Calculated properties

Calculations on InGaPAs [Ima2, orthorhombic] with MACE-MPA-0 (machine-learned potential) yield a total-energy difference E − E(ordered Pmm2) of 6.598 meV/atom.
With r2SCAN+rVV10+SOC, we obtain for Zn<sub>6</sub>SSe<sub>2</sub>Te<sub>3</sub> [Aem2, orthorhombic] (remark: doubtful: it includes the strain energy of another functional's geometry) a total-energy difference E − E(ordered Pmm2) of -1.039 meV/atom.